Relaxed structures from a DFT study of Nb on Ge's site in Ge4Se3S (P-1)

They can include metastable forms and reference structures, such as a clean host or a free molecule. Learned potentials proposed many of the starting structures, and made any amorphous part.

A periodic cell (Ge31NbS8Se24, charge +2, net moment 1 μB), relaxed in DD-RSH-CAM:
64
Lattice="-11.7588 0.0165 -0.0215 3.5389 -2.9523 -10.8487 -3.7098 -11.5476 0.0072" pbc="T T T"
Ge -3.578 -10.478 -9.603
Ge -5.95 -13.37 -9.483
Ge -1.105 -7.709 -9.503
Ge -6.984 -7.582 -9.525
Ge -11.731 -13.407 -9.384
Ge -9.327 -10.56 -9.384
Ge 1.383 -4.856 -9.39
Ge -4.499 -4.715 -9.347
Se -6.071 -10.85 -9.203
Se -9.481 -8.011 -9.217
Se -3.628 -7.968 -9.247
Se -1.135 -5.175 -9.195
Se -7.036 -5.035 -9.167
Se -2.439 -13.832 -9.1
Se -0.113 -10.921 -9.063
Se -8.394 -13.755 -8.981
S -3.145 -10.834 -7.184
S -9.988 -5.199 -7.053
S -8.917 -10.802 -6.995
Se -6.565 -7.904 -7.009
S -4.017 -5.142 -7.009
Se -0.694 -8.064 -6.948
Se -1.613 -2.222 -6.935
Ge -2.925 -13.146 -6.767
Se -7.71 -2.167 -6.788
Ge -0.829 -10.548 -6.693
Ge -6.527 -10.436 -6.679
Ge -9.893 -7.62 -6.698
Ge -4.02 -7.551 -6.709
Ge -7.639 -4.798 -6.666
Ge -1.614 -4.817 -6.695
Ge -8.882 -13.147 -6.418
Nb -12.86 -12.764 -4.579
Ge -2.9 -1.313 -4.348
Ge -7.914 -6.943 -4.168
Ge -5.368 -4.04 -4.222
Ge -4.285 -9.753 -4.103
Ge -10.268 -9.659 -4.141
Ge -2.047 -6.925 -4.116
Ge 0.291 -4.026 -4.119
Se -10.313 -12.226 -3.996
Se -3.919 -12.326 -3.902
Se -5.386 -6.567 -3.864
S -9.092 -3.505 -3.926
S -7.88 -9.333 -3.832
S -1.944 -9.328 -3.774
Se -11.299 -6.516 -3.821
S -2.984 -3.662 -3.829
Se -9.28 -0.715 -1.991
Se -3.472 -0.741 -1.836
Se -8.373 -6.408 -1.67
Se -5.957 -3.595 -1.747
Se -10.748 -9.353 -1.625
Se -4.874 -9.417 -1.629
Se -2.484 -6.5 -1.608
Se -11.828 -3.601 -1.629
Ge -7.392 -9.778 -1.488
Ge -8.471 -3.87 -1.519
Ge -5.992 -1.081 -1.486
Ge -13.231 -9.765 -1.444
Ge -4.986 -6.87 -1.352
Ge -2.605 -3.937 -1.407
Ge -10.865 -6.81 -1.311
Ge 0.013 -1.098 -1.342

A periodic cell (Ge31NbS8Se24, charge +1, net moment 2 μB), relaxed in DD-RSH-CAM:
64
Lattice="-11.7588 0.0165 -0.0215 3.5389 -2.9523 -10.8487 -3.7098 -11.5476 0.0072" pbc="T T T"
Ge -3.569 -10.481 -9.603
Ge -5.935 -13.393 -9.5
Ge -1.103 -7.7 -9.505
Ge -6.982 -7.592 -9.532
Ge -11.737 -13.402 -9.385
Ge -9.341 -10.558 -9.386
Ge 1.394 -4.857 -9.384
Ge -4.504 -4.74 -9.376
Se -6.063 -10.872 -9.224
Se -9.483 -8.013 -9.204
Se -3.625 -7.971 -9.241
Se -1.123 -5.168 -9.195
Se -7.033 -5.055 -9.159
Se -2.453 -13.832 -9.126
Se -8.394 -13.77 -9.045
Se -0.116 -10.917 -9.035
S -3.163 -10.829 -7.194
S -8.895 -10.832 -7.011
Se -0.706 -8.05 -6.953
Se -6.555 -7.938 -7.019
S -9.98 -5.189 -7.041
S -4.015 -5.141 -7.029
Se -1.626 -2.221 -6.953
Ge -2.931 -13.155 -6.783
Se -7.68 -2.211 -6.815
Ge -6.5 -10.467 -6.7
Ge -9.908 -7.607 -6.687
Ge -4.02 -7.547 -6.708
Ge -1.618 -4.813 -6.693
Ge -0.847 -10.536 -6.648
Ge -7.622 -4.813 -6.625
Ge -8.847 -13.193 -6.483
Nb -12.824 -12.781 -4.644
Ge -2.922 -1.265 -4.291
Ge -10.255 -9.699 -4.156
Ge -7.922 -6.934 -4.153
Ge -5.408 -3.989 -4.163
Ge -4.318 -9.722 -4.09
Ge -2.06 -6.894 -4.092
Ge 0.409 -4.024 -4.122
Se -10.253 -12.253 -4.014
Se -3.978 -12.289 -3.894
Se -5.395 -6.528 -3.852
S -9.003 -3.611 -3.906
S -7.872 -9.33 -3.827
S -1.985 -9.286 -3.756
Se -11.299 -6.531 -3.827
S -3.012 -3.626 -3.805
Se -9.285 -0.714 -2.01
Se -3.48 -0.716 -1.796
Se -8.38 -6.432 -1.659
Se -5.977 -3.582 -1.703
Se -10.747 -9.377 -1.643
Se -4.886 -9.388 -1.609
Se -2.499 -6.455 -1.593
Se -11.822 -3.596 -1.642
Ge -7.403 -9.75 -1.479
Ge -8.528 -3.873 -1.52
Ge -6.02 -1.063 -1.501
Ge -13.238 -9.79 -1.447
Ge -2.603 -3.901 -1.403
Ge 0.034 -1.094 -1.353
Ge -10.868 -6.841 -1.324
Ge -4.999 -6.845 -1.344

A periodic cell (Ge31NbS8Se24, net moment 3 μB), relaxed in DD-RSH-CAM:
64
Lattice="-11.7588 0.0165 -0.0215 3.5389 -2.9523 -10.8487 -3.7098 -11.5476 0.0072" pbc="T T T"
Ge -11.749 -13.427 -9.489
Ge -5.847 -13.428 -9.494
Ge -3.528 -10.501 -9.544
Ge -1.08 -7.719 -9.463
Ge -6.967 -7.638 -9.547
Ge -9.336 -10.587 -9.401
Ge -4.475 -4.792 -9.4
Ge 1.402 -4.837 -9.373
Se -6.024 -10.898 -9.223
Se -9.471 -8.045 -9.206
Se -3.605 -7.984 -9.211
Se -7.01 -5.107 -9.202
Se -8.338 -13.804 -9.149
Se -2.448 -13.831 -9.06
Se -1.113 -5.189 -9.147
Se -0.107 -10.952 -9.034
S -3.149 -10.844 -7.145
S -8.862 -10.901 -7.042
Se -6.548 -7.968 -7.03
S -9.935 -5.217 -7.04
S -4.037 -5.137 -7.035
Se -7.548 -2.289 -6.967
Se -1.661 -2.208 -6.954
Se -0.673 -8.11 -6.921
Ge -2.926 -13.178 -6.663
Ge -6.485 -10.504 -6.707
Ge -9.878 -7.634 -6.681
Ge -4.023 -7.545 -6.69
Ge -7.55 -4.864 -6.677
Ge -1.645 -4.773 -6.66
Ge -8.731 -13.298 -6.624
Ge -0.827 -10.612 -6.634
Nb -12.518 -12.839 -4.828
Ge -10.197 -9.744 -4.151
Ge -11.272 -3.985 -4.191
Ge -6.876 -12.642 -4.096
Ge -4.442 -9.67 -4.054
Ge -7.915 -6.913 -4.132
Ge -2.085 -6.879 -4.098
Ge -5.445 -3.919 -4.106
Se -10.097 -12.266 -3.952
S -8.908 -3.659 -3.952
Se -4.372 -12.216 -3.837
S -7.827 -9.314 -3.783
S -2.058 -9.263 -3.781
Se -11.308 -6.521 -3.846
Se -5.399 -6.477 -3.829
S -3.074 -3.517 -3.763
Se -9.405 -0.7 -2.205
Se -10.767 -9.39 -1.672
Se -11.818 -3.569 -1.702
Se -4.914 -9.321 -1.562
Se -8.382 -6.422 -1.645
Se -2.501 -6.415 -1.602
Ge -8.545 -3.851 -1.56
Se -6.002 -3.55 -1.647
Se -3.596 -0.651 -1.618
Ge -13.28 -9.829 -1.513
Ge -7.442 -9.665 -1.41
Ge -10.874 -6.852 -1.351
Ge -2.591 -3.869 -1.407
Ge -0.027 -1.051 -1.417
Ge -6.13 -1.013 -1.427
Ge -5.006 -6.783 -1.324

A periodic cell (Ge31NbS8Se24, charge -2, net moment 1 μB), relaxed in DD-RSH-CAM:
64
Lattice="-11.7588 0.0165 -0.0215 3.5389 -2.9523 -10.8487 -3.7098 -11.5476 0.0072" pbc="T T T"
Ge -3.474 -10.522 -9.473
Ge -6.978 -7.686 -9.508
Ge -5.8 -13.482 -9.426
Ge -11.717 -13.42 -9.437
Ge -9.386 -10.623 -9.366
Ge -1.049 -7.646 -9.4
Ge -4.475 -4.826 -9.412
Ge 1.37 -4.708 -9.366
Se -8.341 -13.835 -9.223
Se -5.991 -10.917 -9.242
Se -9.477 -8.073 -9.189
Se -3.591 -7.976 -9.236
Se -7.013 -5.146 -9.214
Se -1.149 -5.089 -9.189
Se -2.401 -13.742 -8.932
Se -0.116 -10.988 -8.92
S -3.203 -10.773 -7.074
S -8.799 -10.977 -7.039
Se -6.528 -8.022 -7.013
S -9.942 -5.162 -7.05
S -4.082 -5.149 -7.047
Se -0.699 -8.002 -6.931
Se -7.434 -2.356 -6.916
Se -1.755 -2.204 -6.948
Ge -6.432 -10.574 -6.737
Ge -9.984 -7.575 -6.688
Ge -3.999 -7.562 -6.729
Ge -7.533 -4.897 -6.7
Ge -1.675 -4.712 -6.692
Ge -4.872 -1.851 -6.712
Ge -2.657 -13.029 -6.451
Ge -0.938 -10.865 -6.421
Nb -8.712 -1.351 -4.856
Ge -11.267 -3.961 -4.256
Ge -10.199 -9.772 -4.192
Ge -6.933 -12.612 -4.078
Ge -4.477 -9.651 -4.053
Ge -7.926 -6.922 -4.145
Ge -2.107 -6.859 -4.104
Ge -5.468 -3.895 -4.097
S -8.904 -3.701 -3.988
Se -10.058 -12.275 -3.912
Se -11.335 -6.523 -3.853
Se -4.441 -12.186 -3.81
S -7.818 -9.31 -3.766
S -2.088 -9.236 -3.779
Se -5.419 -6.453 -3.806
S -3.1 -3.489 -3.743
Se -9.394 -0.721 -2.264
Se -10.783 -9.399 -1.708
Se -8.412 -6.418 -1.652
Se -11.835 -3.544 -1.738
Se -4.926 -9.307 -1.557
Se -2.522 -6.39 -1.588
Ge -8.58 -3.853 -1.587
Se -6.037 -3.541 -1.641
Se -3.621 -0.621 -1.587
Ge -13.297 -9.848 -1.531
Ge -7.457 -9.631 -1.389
Ge -10.906 -6.864 -1.365
Ge -2.599 -3.841 -1.389
Ge -6.152 -0.99 -1.377
Ge -0.028 -1.027 -1.426
Ge -5.022 -6.774 -1.297

A periodic cell (Ge31NbS8Se24, charge -3), relaxed in DD-RSH-CAM with forces of up to 0.11 eV/Å left:
64
Lattice="-11.7588 0.0165 -0.0215 3.5389 -2.9523 -10.8487 -3.7098 -11.5476 0.0072" pbc="T T T"
Ge -6.958 -7.728 -9.503
Ge -5.808 -13.507 -9.442
Ge -11.692 -13.449 -9.366
Ge -3.457 -10.561 -9.425
Ge -1.039 -7.639 -9.387
Ge -4.463 -4.843 -9.418
Ge 1.375 -4.684 -9.358
Se -5.994 -10.936 -9.269
Ge -9.379 -10.624 -9.347
Se -8.359 -13.849 -9.23
Se -9.467 -8.066 -9.178
Se -3.583 -7.991 -9.238
Se -7.002 -5.185 -9.219
Se -1.148 -5.078 -9.206
Se -2.394 -13.728 -8.901
Se -0.102 -11.011 -8.859
S -3.199 -10.77 -7.061
S -4.069 -5.177 -7.058
S -9.927 -5.144 -7.05
S -8.794 -10.992 -7.037
Se -6.504 -8.075 -7.014
Se -1.772 -2.222 -6.969
Se -0.701 -7.958 -6.93
Ge -6.403 -10.632 -6.768
Se -7.452 -2.378 -6.849
Ge -3.981 -7.597 -6.738
Ge -10 -7.549 -6.686
Ge -7.507 -4.927 -6.717
Ge -1.663 -4.723 -6.707
Ge -4.875 -1.863 -6.717
Ge -2.628 -13.038 -6.417
Ge -12.627 -10.934 -6.375
Nb -8.699 -1.363 -4.823
Ge -11.221 -3.926 -4.29
Ge -10.225 -9.777 -4.223
Ge -7.934 -6.891 -4.192
Ge -6.959 -12.596 -4.107
Ge -2.119 -6.833 -4.095
Ge -5.489 -3.868 -4.086
Ge -4.496 -9.628 -4.047
S -8.858 -3.735 -3.997
Se -10.055 -12.272 -3.928
Se -11.349 -6.51 -3.856
Se -4.465 -12.161 -3.808
S -7.832 -9.287 -3.785
S -2.116 -9.201 -3.759
Se -5.429 -6.431 -3.817
S -3.115 -3.471 -3.742
Se -9.402 -0.715 -2.304
Se -11.828 -3.525 -1.763
Se -10.8 -9.4 -1.726
Se -8.426 -6.418 -1.664
Se -4.956 -9.28 -1.556
Se -2.543 -6.358 -1.582
Ge -8.592 -3.863 -1.589
Se -6.046 -3.521 -1.626
Se -3.633 -0.601 -1.598
Ge -13.31 -9.849 -1.531
Ge -7.485 -9.61 -1.411
Ge -10.913 -6.862 -1.371
Ge -2.593 -3.81 -1.397
Ge -6.159 -0.957 -1.381
Ge -0.028 -1.013 -1.431
Ge -5.05 -6.744 -1.31

A periodic cell (Ge31NbS8Se24, charge -1), relaxed in DD-RSH-CAM with forces of up to 0.11 eV/Å left:
64
Lattice="-11.7588 0.0165 -0.0215 3.5389 -2.9523 -10.8487 -3.7098 -11.5476 0.0072" pbc="T T T"
Ge -11.763 -13.436 -9.503
Ge -3.498 -10.495 -9.482
Ge -6.973 -7.645 -9.543
Ge -5.784 -13.444 -9.431
Ge -9.356 -10.606 -9.39
Ge -1.068 -7.665 -9.44
Ge -4.466 -4.792 -9.401
Ge 1.374 -4.744 -9.384
Se -8.309 -13.802 -9.199
Se -6.006 -10.887 -9.226
Se -9.47 -8.06 -9.229
Se -3.602 -7.957 -9.235
Se -7.018 -5.102 -9.226
Se -1.143 -5.122 -9.163
Se -0.121 -10.966 -9.007
Se -2.413 -13.783 -8.939
S -3.183 -10.789 -7.088
S -9.929 -5.214 -7.063
S -8.832 -10.938 -7.045
Se -6.547 -7.946 -7.031
S -4.071 -5.119 -7.036
Se -7.426 -2.246 -6.97
Se -0.675 -8.086 -6.942
Se -1.667 -2.178 -6.941
Ge -8.589 -13.351 -6.686
Ge -6.471 -10.508 -6.727
Ge -9.918 -7.632 -6.705
Ge -4.011 -7.528 -6.718
Ge -7.545 -4.84 -6.717
Ge -1.666 -4.694 -6.676
Ge -0.877 -10.742 -6.585
Ge -2.689 -13.079 -6.437
Nb -8.749 -1.407 -4.885
Ge -11.256 -3.976 -4.317
Ge -10.196 -9.797 -4.181
Ge -2.068 -6.901 -4.15
Ge -6.959 -12.619 -4.084
Ge -4.484 -9.664 -4.075
Ge -7.917 -6.945 -4.135
Ge -5.459 -3.916 -4.118
S -8.908 -3.666 -4.001
Se -10.096 -12.308 -3.918
Se -11.305 -6.547 -3.872
Se -4.471 -12.185 -3.831
S -7.822 -9.332 -3.775
S -2.073 -9.287 -3.828
Se -5.406 -6.476 -3.822
S -3.098 -3.5 -3.779
Se -9.409 -0.732 -2.318
Se -11.81 -3.56 -1.791
Se -10.767 -9.409 -1.702
Se -8.397 -6.436 -1.654
Ge -13.281 -9.866 -1.575
Se -4.909 -9.319 -1.568
Se -2.497 -6.421 -1.635
Ge -8.516 -3.874 -1.584
Se -5.999 -3.557 -1.648
Se -3.635 -0.642 -1.59
Ge -0.043 -1.044 -1.463
Ge -7.444 -9.655 -1.393
Ge -10.902 -6.869 -1.384
Ge -2.566 -3.871 -1.432
Ge -6.16 -1.006 -1.382
Ge -4.998 -6.784 -1.317

A periodic cell (Ge31NbS8Se24, charge -1, net moment 2 μB), relaxed in DD-RSH-CAM with forces of up to 0.11 eV/Å left:
64
Lattice="-11.7588 0.0165 -0.0215 3.5389 -2.9523 -10.8487 -3.7098 -11.5476 0.0072" pbc="T T T"
Ge -6.968 -7.658 -9.552
Ge -11.73 -13.427 -9.496
Ge -5.827 -13.443 -9.453
Ge -3.511 -10.491 -9.486
Ge -9.359 -10.597 -9.385
Ge -1.062 -7.668 -9.431
Ge -4.481 -4.807 -9.417
Ge 1.375 -4.762 -9.357
Se -8.351 -13.813 -9.214
Se -6.019 -10.891 -9.239
Se -9.471 -8.054 -9.213
Se -3.6 -7.962 -9.229
Se -7.018 -5.126 -9.229
Se -1.14 -5.122 -9.158
Se -2.427 -13.765 -8.993
Se -0.119 -10.974 -8.978
S -3.194 -10.781 -7.088
S -8.837 -10.933 -7.045
Se -6.546 -7.988 -7.043
S -9.924 -5.184 -7.041
S -4.073 -5.117 -7.047
Se -7.472 -2.308 -6.985
Se -1.722 -2.175 -6.957
Se -0.677 -8.082 -6.936
Ge -8.631 -13.352 -6.696
Ge -6.462 -10.533 -6.726
Ge -9.935 -7.605 -6.695
Ge -4.021 -7.53 -6.716
Ge -7.521 -4.867 -6.704
Ge -1.677 -4.704 -6.669
Ge -2.762 -13.084 -6.57
Ge -0.866 -10.771 -6.555
Nb -8.757 -1.336 -4.878
Ge -11.223 -3.977 -4.284
Ge -10.196 -9.778 -4.197
Ge -6.903 -12.633 -4.101
Ge -4.467 -9.66 -4.061
Ge -7.921 -6.929 -4.146
Ge -2.074 -6.889 -4.144
Ge -5.453 -3.915 -4.111
S -8.878 -3.689 -3.965
Se -10.075 -12.286 -3.941
Se -11.306 -6.544 -3.872
Se -4.402 -12.197 -3.837
S -7.815 -9.325 -3.785
S -2.074 -9.267 -3.803
Se -5.408 -6.472 -3.827
S -3.085 -3.51 -3.774
Se -9.392 -0.708 -2.257
Se -11.81 -3.568 -1.768
Se -10.775 -9.405 -1.71
Se -8.384 -6.437 -1.652
Se -4.916 -9.313 -1.555
Se -2.491 -6.406 -1.627
Ge -8.547 -3.872 -1.569
Se -6.004 -3.562 -1.65
Se -3.592 -0.642 -1.614
Ge -13.287 -9.836 -1.543
Ge -7.45 -9.654 -1.408
Ge -10.885 -6.873 -1.386
Ge -2.575 -3.864 -1.422
Ge -0.018 -1.057 -1.444
Ge -6.127 -1.017 -1.414
Ge -4.995 -6.773 -1.323
